We ran evGW0@r²SCAN on NaLiGeTeO6 in R3, No. 146 (-2% biaxial strain in the (0001) plane) and found that its computed E_g (direct) is 7.154 eV.
We ran PET-OMAD-S (machine-learned potential) on LiCdBN2 in I-4m2 and found that its compression modulus is 79 GPa.